Simulation summary

| Crystal | Space group | Case | Method | Remark | Plasma energy of the conductivity under 0.5 eV by DMFT [eV] |
|---|---|---|---|---|---|
| Heusler MnNi2Sb | Fm-3m, #225 | - | r²SCAN+DMFT at 600 K with no U on the anions and a fixed double counting, paramagnetic, from the conductivity under 0.5 eV | - | 3.82 |
| TbCo4Ga | Cmmm | double counting: fixed, bands: r2scan, kelvin: 600, wavelength: 5000 | r²SCAN+DMFT at 600 K with a fixed double counting, paramagnetic, from the conductivity under 0.5 eV | - | 4.59 |
| MnCo6Si (manganese cobalt silicide) | Amm2, #38 | double counting: fixed, bands: r2scan, kelvin: 600, wavelength: 5000 | r²SCAN+DMFT at 600 K with a fixed double counting, paramagnetic, from the conductivity under 0.5 eV | - | 4.44 |
| ZrCoSi (zirconium cobalt silicide) | Pnma, #62 | - | r²SCAN+DMFT at 600 K with a fixed double counting, paramagnetic, from the conductivity under 0.5 eV | - | 3.06 |
| dimanganese arsenide | P4/nmm, #129 | - | r²SCAN+DMFT at 600 K with no U on the anions and a fixed double counting, paramagnetic, from the conductivity under 0.5 eV | - | 3.00 |
| Fe4CaSb12 skutterudite | - | - | r²SCAN+DMFT at 600 K with no U on the anions and a fixed double counting, paramagnetic, from the conductivity under 0.5 eV | - | 2.21 |
| Mn5Co6Ga | Cmmm | - | r²SCAN+DMFT at 600 K with a fixed double counting, paramagnetic, from the conductivity under 0.5 eV | - | 4.01 |
| Ag2NiO2 | C2/m | - | r²SCAN+DMFT at 600 K with no U on the anions, paramagnetic, from the conductivity under 0.5 eV | - | 4.04 |
| Fe2CoGa intermetallic | F-43m, #216 | double counting: fixed, bands: r2scan, kelvin: 600, wavelength: 5000 | r²SCAN+DMFT at 600 K with a fixed double counting, paramagnetic, from the conductivity under 0.5 eV | - | 3.45 |
| Co2FeGa intermetallic | Fm-3m, #225 | - | r²SCAN+DMFT at 600 K with a fixed double counting, paramagnetic, from the conductivity under 0.5 eV | - | 3.37 |
| LiTiO2 (lithium titanium oxide) | I4_1/amd, #141 | - | r²SCAN+DMFT at 600 K with no U on the anions, paramagnetic, from the conductivity under 0.5 eV | - | 3.82 |
| Y2Mn5Co12 | R-3m | - | r²SCAN+DMFT at 600 K with a fixed double counting, paramagnetic, from the conductivity under 0.5 eV | - | 4.67 |
| LiTi4N4 (lithium titanium nitride) | I4/m, #87 | - | r²SCAN+DMFT at 600 K with no U on the anions, paramagnetic, from the conductivity under 0.5 eV | - | 4.58 |
| ErFe6Ga6 intermetallic | Immm, #71 | - | r²SCAN+DMFT at 600 K with a fixed double counting, paramagnetic, from the conductivity under 0.5 eV | - | 3.83 |
| NiTaO4 | I41md | - | r²SCAN+DMFT at 600 K with no U on the anions, paramagnetic, from the conductivity under 0.5 eV | as a metal, which may be false | 0.94 |
| Ti3N (titanium nitride) | R-3c, #167 | - | r²SCAN+DMFT at 600 K with no U on the anions, paramagnetic, from the conductivity under 0.5 eV | - | 3.18 |
| α-MnAs | P63/mmc | - | r²SCAN+DMFT at 600 K with no U on the anions and a fixed double counting, paramagnetic, from the conductivity under 0.5 eV | - | 3.61 |
| Ti2Cu3 intermetallic | P4/nmm, #129 | double counting: fixed, kelvin: 600, wavelength: 1550 | r²SCAN+DMFT at 600 K with a fixed double counting, paramagnetic, from the conductivity under 0.5 eV | - | 3.44 |
| ScTi4N6 (scandium titanium nitride) | C2/m, #12 | double counting: following, bands: r2scan, kelvin: 600, wavelength: 5000 | r²SCAN+DMFT at 600 K with no U on the anions, paramagnetic, from the conductivity under 0.5 eV | - | 3.53 |
| NdFe4Sb12 (neodymium iron antimonide) | Im-3, #204 | - | r²SCAN+DMFT at 600 K with no U on the anions and a fixed double counting, paramagnetic, from the conductivity under 0.5 eV | - | 1.82 |
| HoCo4Ni | P-6m2 | - | r²SCAN+DMFT at 600 K with a fixed double counting, paramagnetic, from the conductivity under 0.5 eV | - | 5.18 |
| Fe2Co3Ge (iron cobalt germanide) | P-3m1, #164 | - | r²SCAN+DMFT at 600 K with a fixed double counting, paramagnetic, from the conductivity under 0.5 eV | - | 3.87 |
| ScMn2Ga5 | I4/mmm | - | r²SCAN+DMFT at 600 K with a fixed double counting, paramagnetic, from the conductivity under 0.5 eV | - | 3.88 |
| TiTaN (titanium tantalum nitride) | P4/nmm, #129 | double counting: following, bands: r2scan, kelvin: 600, wavelength: 5000 | r²SCAN+DMFT at 600 K with no U on the anions, paramagnetic, from the conductivity under 0.5 eV | - | 4.48 |
| ordered Hf0.125Ti0.875N | Fm-3m, #225 | - | r²SCAN+DMFT at 600 K with no U on the anions, paramagnetic, from the conductivity under 0.5 eV | - | 7.18 |
| LiTi3N4 (lithium titanium nitride) | Cmmm, #65 | - | r²SCAN+DMFT at 600 K with no U on the anions, paramagnetic, from the conductivity under 0.5 eV | - | 4.31 |
| MgTi4N5 (magnesium titanium nitride) | Immm, #71 | - | r²SCAN+DMFT at 600 K with no U on the anions, paramagnetic, from the conductivity under 0.5 eV | - | 5.00 |
| Mn7ZnN2 (manganese zinc nitride) | P4/mmm, #123 | - | r²SCAN+DMFT at 600 K with no U on the anions and a fixed double counting, paramagnetic, from the conductivity under 0.5 eV | - | 3.53 |
| Mn2Ga5 intermetallic | P4/mbm, #127 | - | r²SCAN+DMFT at 600 K with a fixed double counting, paramagnetic, from the conductivity under 0.5 eV | - | 3.78 |
| TbFe2Ge2 (terbium iron germanide) | I4/mmm, #139 | - | r²SCAN+DMFT at 600 K with a fixed double counting, paramagnetic, from the conductivity under 0.5 eV | - | 3.33 |
| NbMn2 | P63/mmc | u: 5.7, j: 0.76, double counting: fixed, bands: r2scan, kelvin: 600, wavelength: 5000 | r²SCAN+DMFT at 600 K with U = 5.7 eV, J = 0.76 eV and a fixed double counting, paramagnetic, from the conductivity under 0.5 eV | - | 4.57 |
| Ni3AlO6 (nickel aluminum oxide) | P2_1/m, #11 | double counting: fixed, bands: r2scan, kelvin: 600, wavelength: 5000 | r²SCAN+DMFT at 600 K with no U on the anions and a fixed double counting, paramagnetic, from the conductivity under 0.5 eV | as a metal, which may be false | 1.34 |